La₂Ir₅B₄ (space group No. 69) was studied in r2SCAN meta-GGA, where its unscreened Drude plasma frequency ħω_p equals 2.85 eV, its unscreened plasma energy (minimum over polarisation directions) equals 1.85 eV, its lowest plasmon excitation energy equals 15.62 eV, its αs (opaque sample) equals 50 %, its visible transmittance T_vis at a film thickness of 10 nm equals 22 % and its spectral width of the hyperbolic regime equals 0.00 eV.

Within r²SCAN+rVV10, ZnSn₄Sb₅ (space group No. 160) is found to have a plasma frequency of 1.93 eV, a root-mean-square Fermi velocity of 4.37 ×10⁵ m/s, a ρ0 × λ of 63.0 ×10⁻¹⁶ Ω m², a lowest Drude plasma frequency of 1.87 eV, a largest principal value of ωp of 1.95 eV and an electrical resistivity times electron mean free path (ρ·λ) for transport along the best axis of 58.1 ×10⁻¹⁶ Ω m².

Y₄Ga₁₂Al (space group No. 229) was studied in r2SCAN meta-GGA, where its Bader volume averaged over Y sites equals 15.9 Å³, its Bader volume averaged over Ga sites equals 20.7 Å³ and its Bader volume averaged over Al sites equals 12.5 Å³.

Within r2SCAN meta-GGA, Sc2CBi (space group P63/mmc) is found to have an imaginary dielectric function ε2 (interband only) at 3 eV of 10 and an imaginary dielectric function ε2 (interband only) at 5 eV of 10.